Crystal & Case & Functional & Remark & Result \\
\hline
gas-phase reaction Ta(NEtMe)5 + HF → TaF(NEtMe)4 + HNEtMe & - & PBE0-D3(BJ) & not checked against measurements; the reactants first form a complex; the barrier from the reactants' complex may be much higher & one-step activation enthalpy at 298 K relative to the separated reactants -22.5 kJ mol⁻¹; activation entropy ΔS‡ at 298 K and 1 bar, elementary step, referenced to the isolated reactants -170 J/(mol K) \\
gas-phase reaction Ti(vinyl)(NMe2)3 → TiH(NMe2)3 + C2H2 & - & r2SCAN-D4//PBE0-D3(BJ) & not checked against measurements & enthalpy of activation at 298 K (one step) 200.8 kJ mol⁻¹ \\
gas-phase reaction Al(N(CH3)2)2(iPr-amd) → Al(CH3CH(CH2)NC(CH3)NCH(CH3)CH3)(N(CH3)2) + HN(CH3)2 & iPr-amd: N,N'-diisopropylacetamidinate & optB88-vdW//PBE0-D3(BJ) & the same calculation in ωB97M-V missed its lab check on main-group barriers; the saddle lies below the separated products & activation enthalpy at 298 K (one step) 202.8 kJ mol⁻¹ \\
gas-phase reaction Ti(N(CH3)2)2Cl2 → TiH(N(CH3)2)Cl2 + CH3NCH2 & - & r2SCAN-D4//PBE0-D3(BJ) & the same calculation in ωB97M-V missed its lab check on main-group barriers; the saddle lies below the separated products & activation enthalpy at 298 K (one step) 205.0 kJ mol⁻¹ \\
gas-phase reaction Sn(NEtMe)4 + H2O → Sn(NEtMe)3(OH) + HNEtMe & - & ωB97M(2)//PBE0-D3(BJ) & not checked against measurements; the reactants first form a complex; the barrier from the reactants' complex may be much higher & one-step activation enthalpy at 298 K relative to the separated reactants -0.8 kJ mol⁻¹ \\
the gas-phase oxidative addition PtCl2(CO)2 + HCl → PtHCl3(CO)2 & - & ωB97M-V//ωB97X-D3(BJ) & this method missed its lab check on activation energies & activation enthalpy ΔH‡ at 298 K for the singlet pathway from isolated reactants 200.7 kJ mol⁻¹ \\
gas-phase reaction Ir(EtCp)(cod) → IrH(cod) + cyclo[C(CHCH3)CHCHCHCH] & cod: 1,5-cyclooctadiene & PBE0-D3(BJ) & the same calculation in ωB97M-V missed its lab check on main-group barriers; the saddle lies below the separated products & activation enthalpy at 298 K (one step) 309.7 kJ mol⁻¹; transition-state entropy relative to reactants at 298 K and 1 bar, one step 6 J/(mol K) \\
gas-phase reaction Cu(dmap)2 → CuH(dmap) + CH3N(CH3)CH2C(CH3)O & dmap: 1-dimethylamino-2-propoxide & ωB97M-V//PBE0-D3(BJ) & this method missed its lab check on main-group barriers; the saddle lies below the separated products & activation enthalpy at 298 K (one step) 152.2 kJ mol⁻¹ \\
the gas-phase reaction Al(CH3CH(CH3)O)(N(CH3)2)2 → AlH(CH3CH(CH3)O)(N(CH3)2) + CH3NCH2 & - & PBE0-D3(BJ) & the same calculation in ωB97M-V missed its lab check on main-group barriers; the saddle lies below the separated products & activation enthalpy at 298 K (one step) 172.0 kJ mol⁻¹; transition-state entropy relative to reactants at 298 K and 1 bar, one step 4 J/(mol K) \\
gas-phase reaction SiCl3(CH2CH2CH3) + Si(CH3)(OSiH3)3 → SiCl2(CH3)(CH2CH2CH3) + SiCl(OSiH3)3 & second reactant: a molecular model of a methyl; surface modeled: a low-k organosilicate & ωB97M-V//ωB97X-D3(BJ) & not checked against measurements & activation enthalpy ΔH‡ at 298 K for the singlet pathway from isolated reactants 262.8 kJ mol⁻¹ \\
the gas-phase reaction CH3C(O)OH + cyclo[OSiH2OSiH2] → CH3C(O)OSiH2OSiH2OH & second reactant: a molecular model of a siloxane ring of two Si; surface modeled: silica & PBE0-D3(BJ)//ωB97X-D3(BJ) & not checked against measurements & activation enthalpy ΔH‡ at 298 K for the singlet pathway from isolated reactants -37.8 kJ mol⁻¹ \\
gas-phase reaction HF + Si(NH2)4 → NH3 + SiF(NH2)3 & second reactant: a molecular model of an amino group; surface modeled: silicon nitride & CCSD(T)//ωB97X-D3(BJ) & not checked against measurements; part of the path wasn't followed, so the barrier may be higher & activation enthalpy ΔH‡ at 298 K for the singlet pathway from isolated reactants 11.6 kJ mol⁻¹ \\
metathesis reaction SiHCl3 + BH3 → SiH2Cl2 + BH2Cl in the gas phase & - & r2SCAN-D4//ωB97X-D3(BJ) & not checked against measurements & activation enthalpy ΔH‡ at 298 K for the singlet pathway from isolated reactants 35.0 kJ mol⁻¹ \\
gas-phase reaction Hf(MeCp)2(CH3)2 + cyclo[CH2SiH2CH2SiH2] → Hf(CH2SiH2CH2SiH2CH3)(MeCp)2(CH3) & second reactant: a molecular model of a carbosilane ring of two Si; surface modeled: a low-k organosilicate & ωB97M-V//ωB97X-D3(BJ) & not checked against measurements; another of the model's groups binds in the highest saddle, which may lie too low & activation enthalpy ΔH‡ at 298 K for the singlet pathway from isolated reactants 151.1 kJ mol⁻¹ \\
metathesis reaction AlF3 + SiH2Cl2 → AlClF2 + SiH2ClF in the gas phase & - & PW6B95-D3(BJ)//ωB97X-D3(BJ) & not checked against measurements; the saddle lies below the separated products & activation enthalpy ΔH‡ at 298 K for the singlet pathway from isolated reactants -22.8 kJ mol⁻¹ \\
the gas-phase reaction GeH3(nPr) → GeH4 + propene & - & PBE0-D3(BJ)//ωB97M-V & not checked against measurements & enthalpy of activation at 298 K (one step) 320.8 kJ mol⁻¹ \\
gas-phase reaction Ru(tmm)(CO)2 + Si(OH)(CH3)(OSiH3)2 → RuH(OSi(CH3)(OSiH3)2)(tmm)(CO)2 & second reactant: a molecular model of a silanol beside a methyl; surface modeled: a low-k organosilicate; tmm: trimethylenemethane & r2SCAN-D4//ωB97X-D3(BJ) & not checked against measurements & activation enthalpy at 298 K relative to the separated reactants on the triplet surface 183.9 kJ mol⁻¹ \\
gas-phase reaction Hf(CH3)2Cp2 + C6H5OH → Hf(OC6H5)(CH3)Cp2 + CH4 & second reactant: a molecular model of a phenolic hydroxyl; surface modeled: an oxidised carbon mask, or a resist & ωB97M-V//ωB97X-D3(BJ) & not checked against measurements & activation enthalpy ΔH‡ at 298 K for the singlet pathway from isolated reactants 21.2 kJ mol⁻¹ \\
the gas-phase reaction Al(CH3)3 + Si(OH)(NH2)3 → Al(OSi(NH2)3)(CH3)2 + CH4 & second reactant: a molecular model of a silanol on nitride; surface modeled: silicon nitride & PW6B95-D3(BJ)//ωB97X-D3(BJ) & not checked against measurements & activation enthalpy ΔH‡ at 298 K for the singlet pathway from isolated reactants -33.2 kJ mol⁻¹ \\
gas-phase reaction SiMe2(OMe)2 + H2O → SiMe(OH)(OMe)2 + CH4 & - & ωB97M-V//PBE0-D3(BJ) in PySCF & not checked against measurements; the barrier from the reactants' complex may be much higher & one-step activation enthalpy at 298 K relative to the separated reactants 170.6 kJ mol⁻¹ \\
the gas-phase reaction PH2(tBu) + NH3 → PH(tBu)(NH2) + H2 & - & ωB97M(2)//PBE0-D3(BJ) & not checked against measurements; the barrier from the reactants' complex may be much higher & one-step activation enthalpy at 298 K relative to the separated reactants 253.6 kJ mol⁻¹ \\
gas-phase reaction ZnH(NEt2) → ZnH(NHEt) + C2H4 & - & ωB97M(2)//PBE0-D3(BJ) & not checked against measurements & enthalpy of activation at 298 K (one step) 274.2 kJ mol⁻¹ \\
gas-phase reaction Sc(OMe)3 → ScH(OMe)2 + HCHO & - & r2SCAN-D4//PBE0-D3(BJ) & not checked against measurements; the saddle lies below the separated products & enthalpy of activation at 298 K (one step) 188.0 kJ mol⁻¹ \\
the gas-phase reaction Bi(NEt2)3 → Bi(NHEt)(NEt2)2 + C2H4 & - & ωB97M(2)//PBE0-D3(BJ) & not checked against measurements & enthalpy of activation at 298 K (one step) 251.9 kJ mol⁻¹ \\
gas-phase reaction SiMe2(NMe2)2 + H2O → SiMe(NMe2)2(OH) + CH4 & - & r2SCAN-D4//PBE0-D3(BJ) & not checked against measurements; the barrier from the reactants' complex may be much higher & one-step activation enthalpy at 298 K relative to the separated reactants 169.9 kJ mol⁻¹ \\
gas-phase silylation Pt(CH3)3Cp + Si2H6 → Pt(SiH3)(CH3)2Cp + SiH3CH3 & - & PBE0-D3(BJ)//ωB97X-D3(BJ) & not checked against measurements; part of the path wasn't followed, so the barrier may be higher & activation enthalpy ΔH‡ at 298 K for the singlet pathway from isolated reactants 125.8 kJ mol⁻¹ \\
gas-phase reaction Si(CH3)3(NHSi(CH3)3) + cyclo[CH2SiH2CH2SiH2] → Si(CH3)3(CH2SiH2CH2SiH2NHSi(CH3)3) & second reactant: a molecular model of a carbosilane ring of two Si; surface modeled: a low-k organosilicate & PW6B95-D3(BJ)//ωB97X-D3(BJ) & not checked against measurements & activation enthalpy ΔH‡ at 298 K for the singlet pathway from isolated reactants 149.6 kJ mol⁻¹ \\
gas-phase oxidative addition of H2O to IrCl(CO)3 to form IrH(OH)Cl(CO)3 & - & r2SCAN-D4//ωB97X-D3(BJ) & the same calculation in ωB97M-V missed its lab check on activation energies & activation enthalpy ΔH‡ at 298 K for the singlet pathway from isolated reactants 158.5 kJ mol⁻¹ \\
gas-phase reaction Ba(NEt2)2 → BaH(NEt2) + EtN=CHMe & - & CCSD(T)//PBE0-D3(BJ) & not checked against measurements; the saddle lies below the separated products & enthalpy of activation at 298 K (one step) 86.8 kJ mol⁻¹ \\
metathesis reaction TaI5 + SiH2Cl2 → TaHI4 + SiHCl2I in the gas phase & - & r2SCAN-D4//ωB97X-D3(BJ) & not checked against measurements & activation enthalpy ΔH‡ at 298 K for the singlet pathway from isolated reactants 66.3 kJ mol⁻¹ \\
gas-phase reaction SiCl3(OMe) → SiHCl3 + HCHO & - & ωB97M(2)//PBE0-D3(BJ) & not checked against measurements & enthalpy of activation at 298 K (one step) 343.4 kJ mol⁻¹ \\
the gas-phase reaction Ga(nPr)3 → GaH(nPr)2 + propene & - & ωB97M-V//PBE0-D3(BJ) & this method missed its lab check & enthalpy of activation at 298 K (one step) 137.2 kJ mol⁻¹; GTS − G_reactants at 298 K and 1 bar, single step 137 kJ mol⁻¹; GTS − G_reactants at 500 K and 1 bar, single step 135 kJ mol⁻¹; GTS − G_reactants at 700 K and 1 bar, single step 134 kJ mol⁻¹ \\